Calculated properties

crystal & space group & theory & result \\
\hline
TaW$_2$Ga & P4/mmm, #123 & HSE06 & stiffness matrix element C13 163.6 GPa; stiffness matrix element C33 460.8 GPa; stiffness matrix element C44 112.1 GPa; Poisson's ratio (Voigt–Reuss–Hill average) 0.300; speed of sound (longitudinal, polycrystalline) 4.945 km/s; isotropic aggregate V$_S$ 2.642 km/s \\
MoAgNi$_2$ & I$\bar{4}$m2, #119 & PBEsol & stiffness matrix element C13 171.8 GPa; stiffness matrix element C33 307.1 GPa; stiffness matrix element C44 90.19 GPa; orientationally averaged unscreened plasma frequency 3.578 eV; Drude ħω_p (ab-plane component) 4.157 eV; intraband plasma energy for polarisation parallel to the c axis 1.959 eV \\
SrAlSn & P$\bar{6}$m2, #187 & HSE06 & stiffness matrix element C13 15.03 GPa; stiffness matrix element C33 55.60 GPa; stiffness matrix element C44 28.41 GPa; Poisson's ratio (Voigt–Reuss–Hill average) 0.217; speed of sound (longitudinal, polycrystalline) 4.307 km/s; isotropic aggregate V$_S$ 2.589 km/s \\
B5P2As2Sb & R3m & GFN1-xTB (tight binding) & stiffness matrix element C13 56.54 GPa; stiffness matrix element C33 343.3 GPa; stiffness matrix element C44 103.7 GPa; Poisson's ratio (Voigt–Reuss–Hill average) 0.190; empirically estimated Vickers hardness 17.87 GPa; speed of sound (longitudinal, polycrystalline) 7.984 km/s \\